BaBeS₂ [I4̄2d] by HSEsol => net moment 0.00 μB/atom
NaV2O5 [Pmmn] by r²SCAN => net moment 0.00 μB/atom